Simulation summary

tetragonal calcium hydride iodide (P4/nmm, tetragonal), at 300 K
functional: r2SCAN+rVV10
κ<sub>L</sub>,a: 5.0 W m-1 K-1
lattice thermal conductivity along the b axis: 5.0 W m-1 K-1
lattice part of the thermal conductivity along c: 0.77 W m-1 K-1